We ran PBEsol on HSE06 geometries on the $\mathrm{Sc_{Ga}}$–$\mathrm{Ca_{Ga}}$ pair in hexagonal gallium(III) nitride (charge 0, spin 1/2, about C1 symmetry, nucleus: Ga with 4 N at 1.92 to 1.96 Å, 1.96 Å from the atom with the most spin, the higher in isotropic coupling's size of 2 such) (remark: the isotropic part lacks core polarization) and found that its isotropic ⁶⁹Ga hyperfine coupling a is -56.7 MHz and its axial ⁶⁹Ga hyperfine coupling b (A∥ = a + 2b) is 2.35 MHz.

When the $\mathrm{Li_{Ga}}$–$\mathrm{F_{O}}$ pair in beta-gallia (charge +1, spin 1, on the Ga site with 4 O at a mean 1.84 Å and the O site with 3 Ga at a mean 1.91 Å, about Cs symmetry, nucleus: Ga with 4 O at 1.82 to 1.89 Å, 1.89 Å from the atom with the most spin, mean of 2 alike) is calculated with HSE06 (remark: the isotropic part lacks core polarization), the isotropic ⁶⁹Ga hyperfine coupling a is -39.4 MHz and the axial ⁶⁹Ga hyperfine coupling b (A∥ = a + 2b) is 0.62 MHz.